monoclinic Ti$_{4}$Fe$_{2}$O [C2/m], +1% isotropic strain within the (001) plane | GGA-PBE (remark: doubtful) | longest distance from Fe to its first shell of neighbours: 1.927 Å | strain normal to the (001) plane: -0.895 %
orthorhombic Mn$_{5}$FeSn$_{2}$ [Amm2], +1.2% isotropic strain within the (010) plane | GGA-PBE | longest distance from Fe to its first shell of neighbours: 3.036 Å | strain normal to the (010) plane: -0.853 %
monoclinic ordered FeS$_{0.5}$Se$_{0.5}$ [P2$_{1}$/m], uniaxial strain ε = -3% along [100] | GGA-PBE | longest distance from Fe to its first shell of neighbours: 2.728 Å | mean transverse strain: 1.114 %
orthorhombic FeGeSi [Cmmm] | GGA-PBEsol | longest distance from Fe to its first shell of neighbours: 2.520 Å